GGA-PBEsol predicts that the neutral point defect V$_\text{Ir}$ (site 1 of 3) in intermetallic YIr$_{3}$ (No. 12) (36-atom supercell) has a mean outward shift of the defect site's first shell of neighbours of -0.060 Å and a largest shift of a host atom of 0.175 Å. PET-OMat-S (machine-learned potential) predicts that the (110) surface of Rh2NiSn (Fm-3m) (8.6 Å film) has a surface energy of 1.42 J/m². vdW-DF3-opt2 predicts that PtTe5 (P2/m) has a density of states within about 0.2 eV of the Fermi level of 0.276 states/eV per atom. GGA-PBEsol predicts that calcium magnesium antimonide (CaMgSb$_{2}$) (No. 59) has a calculated band gap of 0.00 eV. TM predicts that the point defect Li$_\text{Si}$ (site 4 of 8) in 24R-SiC (3.12% Li-doped) (remark: doubtful: the moment doesn't fit the electron count, so bands are partly filled on this k-mesh) has a net spin moment of the cell of 1.88 μB and a largest spin moment on one atom of 0.273 μB. GGA-PBEsol predicts that the neutral point defect In$_\text{Zr}$ in intermetallic Zr$_{4}$Au$_{3}$In (No. 123) (32-atom supercell) has a density of states within about 0.4 eV of the Fermi level of 0.883 states/eV per atom. HISS predicts that the (100) surface of barium silver indium selenide (BaAg$_{2}$InSe$_{4}$) (No. 121) (10.8 Å thick) has a calculated band gap of 0.00 eV. GGA-PBEsol predicts that a (11-20) film of LiZrSe2 (about 11 Å thick, with S for the outermost Se) has a mean distance to the nearest neighbour of 2.551 Å, a height between the outermost atoms of 9.273 Å and a distance from a replaced site to the nearest atom of the rest of the film of 2.444 Å. HSE06+D3(BJ) predicts that V substituting for Nb in Ta2NbMoSe8 (P-6m2) (1 in 4) has a density of states within about 0.4 eV of the Fermi level of 0.155 states/eV per atom, a spin polarisation near the Fermi level of -36.22 %, a net spin moment of the cell of 10.87 μB and a largest spin moment on one atom of 1.768 μB. rVV10 predicts that an atomically thin sheet of TiSTe (No. 166) (1L nanosheet) (remark: doubtful) has a work function of 4.77 eV. HSE gives a neutral Ir-on-Sc antisite in Sc3Ir2Ga3 (P31m) (24-atom cell, from the pure elements) (remark: doubtful: it includes the strain energy of another functional's geometry) a formation energy of 0.97 eV. N12 predicts that the point defect Sb$_\text{Te}$ in Ca$_{4}$BiTe$_{2}$Br (No. 139) (sublattice concentration 1/10) has a calculated widest gap near the Fermi level of 0.922 eV and a calculated gap between filled and empty levels of 0.000 eV.